DFT results

We ran optPBE-vdW on the (110) face of Sc-Au-Zn compound ScAu₂Zn [Fm3̄m, no. 225] (slab thickness = 4.6 Å) and found that its density of states within about 0.2 eV of the Fermi energy is 0.682 states/eV per atom.